K4Cu3O2(BO3) in P21/m | r2SCAN+U | density: 3.09 g cm⁻³ | formation energy ΔE_cp relative to the most competing phases: 49 meV atom⁻¹
Y2Pt2O7 in Fd-3m, temperature: 300, mass of: Y, mass: 138.9 | Boltzmann equation in r2SCAN, with Y's mass set to 138.9 | directionally averaged κ_L at 300 K from the r2SCAN phonon BTE with one element's mass altered: 18.93 W/mK | phonon thermal conductivity κ_ph in the highest-κ direction at 300 K, from the Boltzmann equation with r2SCAN and a modified mass for one element: 18.93 W/mK | lattice thermal conductivity along the least conductive direction at 300 K (BTE, r2SCAN, one element's atomic mass modified): 18.93 W/mK | κ_L,max/κ_L,min at 300 K (r²SCAN, BTE, mass of one element modified): 1.00 | mean phonon thermal conductivity of the isotopically pure crystal at 300 K from the Boltzmann transport equation in r2SCAN, with the mass of one element altered: 18.96 W/mK | mean phonon Γ/ω at 300 K (r2SCAN BTE, atomic mass of one species altered): 1.30 %
GeF3 in Pm-3m | r²SCAN | density: 3.49 g cm⁻³ | formation energy ΔE_cp relative to the most competing phases: 224 meV atom⁻¹ | cohesive energy per atom: 3.80 eV/atom | electronic DOS g(E_F): 0.14 per eV per atom
MnTiO4 in Pmc21 | HSE06, on the structure from r2SCAN+U | high-frequency relative permittivity: 6.13
Na7CN2 in R-3m | r²SCAN | net spin moment: 0.0 μB/atom
AlB3O6 in P63/m | r²SCAN | volume per atom: 10 A^3/atom
Cu2HgSiS4 in I-42m, (001) surface | r²SCAN (remark: may be polar) | surface energy σ: 1.2 J/m2
Lu2ZrS5 in C2/c | r2SCAN+rVV10 | density: 5.32 g cm⁻³ | formation energy ΔE_cp relative to the most competing phases: 57 meV atom⁻¹ | cohesive energy per atom: 5.89 eV/atom
Y2CS in R-3m | r²SCAN | B_0: 110 GPa
TlAlF6 in Fm-3m | r²SCAN | theoretical band gap E_g: 3.8 eV
CaBi2Te4 in R-3m | r2SCANh | formation energy: -0.7 eV/atom
Mo2Si5 in I4/mmm | GGA-PBEsol | formation energy: -0.3 eV/atom